DFT results

Au3Bi2K3 [#187] by r²SCAN => density of states within about 0.2 eV of the Fermi level 0.305 states/eV per atom
Ag3Ni3Sn2 [#160], at a pressure of 20 GPa by vdW-DF-C09 => density of states within about 0.2 eV of the Fermi level 0.428 states/eV per atom
HfMnV [#74], [001] axis strained uniaxially by -2% by WC => density of states within about 0.2 eV of the Fermi level 0.699 states/eV per atom, energy relative to the unstrained cell 2.990 meV/atom, uniaxial stress, positive in tension -2.954 GPa
N2OTaTi [#69] by GGA-PBE => density of states within about 0.2 eV of the Fermi level 0.460 states/eV per atom, spin polarisation near the Fermi level 87.84 %, largest spin moment on one atom 0.879 μB
B2HfSc [#26] by r2SCAN+rVV10 => density of states within about 0.2 eV of the Fermi level 0.601 states/eV per atom
CoMnPtRu [#99] by GGA-PBEsol (remark: not the ground state) => density of states within about 0.2 eV of the Fermi level 1.124 states/eV per atom, mean Fermi velocity 2.637 10⁵ m/s, spin polarisation near the Fermi level 10.38 %, largest spin moment on one atom 3.293 μB
CoPt2RuSi4 [Pm], at 3 GPa by r²SCAN => density of states within about 0.2 eV of the Fermi level 0.179 states/eV per atom, spin polarisation near the Fermi level 21.97 %, largest spin moment on one atom 0.254 μB
ordered Ge0.5Si1.5C3 [#160], at a pressure of 8 GPa by rev-vdW-DF2 => density of states within about 0.2 eV of the Fermi level 0.225 states/eV per atom
Ba2FeO6Ti [#123] by WC => density of states within about 0.2 eV of the Fermi level 0.156 states/eV per atom, spin polarisation near the Fermi level -33.27 %, largest spin moment on one atom 2.802 μB
Hf2PtSi4V [#6], [100] axis strained uniaxially by +2% by GGA-PBEsol => density of states within about 0.2 eV of the Fermi level 0.453 states/eV per atom
CN3V4 [#156], at a pressure of 4.5 GPa by LDA => density of states within about 0.2 eV of the Fermi level 0.725 states/eV per atom
MoPt2 [Immm], +3% shear strain between [001] and [010] by GGA-PBEsol => density of states within about 0.2 eV of the Fermi level 0.600 states/eV per atom, mean Fermi velocity 5.384 10⁵ m/s, energy relative to the unstrained cell 8.598 meV/atom, shear stress 6.130 GPa